First-principles data

Task: estimate the HSE06 result for a SnBaS3(112) slab (Pnma) (outermost layer half a layer of S, subsurface half a layer of S and 2 S, from the bulk band edges).
Answer: electron affinity χ 4.5 eV

Q: What does r2SCAN+U give for a MnNa6O4(11-20) slab (P63mc) (outermost layer Na (out of NaO), subsurface O (out of NaO) and Na)?
A: The local magnetic moment of the topmost Mn atoms is 3.89 Bohr magnetons.